{"compound": "BiScAl2O6", "space_group": "R3", "method": "PET-OMat-S (machine-learned potential)", "lowest zone-center optical phonon frequency (negative if imaginary) [cm^-1]": 132.9}
{"compound": "orthorhombic La2Cl3I3", "space_group": "Amm2", "method": "optB88-vdW", "lowest zone-center optical phonon frequency (negative if imaginary) [cm^-1]": 54.04}
{"compound": "orthorhombic CoRuMoNb", "space_group": "Pmmm", "method": "PET-OMat-S (machine-learned potential)", "lowest zone-center optical phonon frequency (negative if imaginary) [cm^-1]": 72.17}
{"compound": "cubic AgZr3", "space_group": "Pm-3m", "system": "(001) in-plane biaxial strain of -1.5%", "method": "AM05", "lowest zone-center optical phonon frequency (negative if imaginary) [cm^-1]": 116.3}
{"compound": "fluorite-type Ga2Pt", "method": "DFT (PBE)", "lowest zone-center optical phonon frequency (negative if imaginary) [cm^-1]": 155.4}
{"compound": "tetragonal AlInSb2", "space_group": "P-4m2", "system": "(001) in-plane biaxial strain of -0.75%", "method": "DFT-LDA", "lowest zone-center optical phonon frequency (negative if imaginary) [cm^-1]": 45.90}
{"compound": "anatase (titanium(IV) oxide)", "system": "+2.4% [001] uniaxial strain", "method": "GFN1-xTB (tight binding)", "lowest zone-center optical phonon frequency (negative if imaginary) [cm^-1]": -109.0}
{"compound": "monoclinic In5Ag4Au3", "space_group": "Cm", "method": "SevenNet-0 (machine-learned potential)", "lowest zone-center optical phonon frequency (negative if imaginary) [cm^-1]": 10.03}
{"compound": "La4SbBi3", "space_group": "Pm-3m", "method": "PET-MAD-S 1.6 (machine-learned potential)", "lowest zone-center optical phonon frequency (negative if imaginary) [cm^-1]": 42.74}
{"compound": "trigonal Bi2Pb2Te5", "space_group": "P-3m1", "method": "r²SCAN+rVV10", "lowest zone-center optical phonon frequency (negative if imaginary) [cm^-1]": 23.40}
{"compound": "rhombohedral ZnMgSe2", "space_group": "R3m", "method": "DFT (PBE)", "lowest zone-center optical phonon frequency (negative if imaginary) [cm^-1]": 51.90}
{"compound": "orthorhombic GaIn2P3", "space_group": "Imm2", "method": "PET-MAD-S 1.6 (machine-learned potential)", "lowest zone-center optical phonon frequency (negative if imaginary) [cm^-1]": 71.20}
{"compound": "white tin (elemental tin)", "method": "PBE+D3(BJ)", "lowest zone-center optical phonon frequency (negative if imaginary) [cm^-1]": 44.28}
{"compound": "trigonal TiHgAg2O4", "space_group": "P-3m1", "method": "MACE-MPA-0 (machine-learned potential)", "lowest zone-center optical phonon frequency (negative if imaginary) [cm^-1]": 15.19}
{"compound": "trigonal AlInScN3", "space_group": "P3m1", "method": "DFT (PBEsol)", "lowest zone-center optical phonon frequency (negative if imaginary) [cm^-1]": 131.9, "ε_∞ (isotropic average)": 8.221, "orientationally averaged refractive index in the long-wavelength limit": 2.867, "double refraction (n_e − n_o)": -0.007}
{"compound": "orthorhombic Cu3Ir", "space_group": "Cmmm", "method": "PET-OMat-S (machine-learned potential)", "lowest zone-center optical phonon frequency (negative if imaginary) [cm^-1]": -72.60}
{"compound": "orthorhombic SnO2 (tin(IV) oxide)", "space_group": "C2221", "method": "r2SCAN meta-GGA", "lowest zone-center optical phonon frequency (negative if imaginary) [cm^-1]": -61.67}
{"compound": "hexagonal CoMn6Mo", "space_group": "P-6m2", "method": "MACE-MPA-0 (machine-learned potential)", "lowest zone-center optical phonon frequency (negative if imaginary) [cm^-1]": 56.78}
{"compound": "rhombohedral Cd2SeTe", "space_group": "R3m", "system": "(0001) biaxial strain, ε_∥ = +2%, ε_⊥ = 0", "method": "r²SCAN+rVV10", "lowest zone-center optical phonon frequency (negative if imaginary) [cm^-1]": 31.58}
{"compound": "AuCu3-type YSn3", "space_group": "Pm-3m", "system": "-1.2% uniaxial strain along [111]", "method": "r2SCAN meta-GGA", "lowest zone-center optical phonon frequency (negative if imaginary) [cm^-1]": 63.08}
{"compound": "orthorhombic MoW5N6", "space_group": "Imm2", "method": "PET-OMAD-S (machine-learned potential)", "lowest zone-center optical phonon frequency (negative if imaginary) [cm^-1]": 72.54}
{"compound": "trigonal tellurium", "system": "(0001) in-plane biaxial strain of -1%", "method": "PET-MAD-S 1.6+D3(BJ) (machine-learned potential)", "lowest zone-center optical phonon frequency (negative if imaginary) [cm^-1]": 84.99}
{"compound": "γ-indium(II) selenide", "method": "PET-MAD-S 1.6+D3(BJ) (machine-learned potential)", "lowest zone-center optical phonon frequency (negative if imaginary) [cm^-1]": 36.45}
{"compound": "tetragonal W2TaTi", "space_group": "P4/mmm", "method": "EAM (force field)", "lowest zone-center optical phonon frequency (negative if imaginary) [cm^-1]": 101.0}